Simulation summary

| compound | space group | functional | theoretical band gap [eV] |
|---|---|---|---|
| Hf3ZrO8 | P-4m2 | HSE06 hybrid DFT | 6.1 |